DFT results

## ordered Al1.5Ga0.5STe2 (space group P1, triclinic)
r2SCAN results
orientationally averaged effective hole mass (harmonic average): 0.568 m_0
ω_max(Γ) of the simulation cell: 471.9 cm⁻¹
E_mix (ref. Ga2STe2 and Al2STe2, both Imm2): 1.655 meV per atom

## Ge2TeS2Se (space group Cm)
optB88-vdW results
orientationally averaged effective hole mass (harmonic average): 1.426 m_0

## Cs2MgI4 (space group I4/mmm)
BLYP results
remark: doubtful
orientationally averaged effective hole mass (harmonic average): 2.058 m_0

## K2FeGeTe4 (space group I-42m, tetragonal)
HSE06 results
remark: doubtful: the cell isn't fully relaxed
orientationally averaged effective hole mass (harmonic average): 0.344 m_0
maximum site-projected spin moment: 3.575 μB

## Sr2CaMoO6 (space group C2/m, monoclinic)
revTPSS results
remark: doubtful
orientationally averaged effective hole mass (harmonic average): 3.229 m_0

## ZrPtPb (space group F-43m, cubic)
MS2 results
orientationally averaged effective hole mass (harmonic average): 0.347 m_0

## Na2LiAu3C6 (space group R32, rhombohedral)
r2SCAN+D4 results
orientationally averaged effective hole mass (harmonic average): 0.853 m_0

## Ca2ScAuO6 (space group Fm-3m, cubic)
r2SCAN results
remark: doubtful
orientationally averaged effective hole mass (harmonic average): 2.052 m_0